Calculated properties

Compound	Space group	Case	Theory	M_tot per cell [μB]	Highest spin moment of any atom [μB]
O4 Sc1 Ta1	I4_1md, No. 109	V_Ta^×, 36 atoms/cell	MS2	5	0.857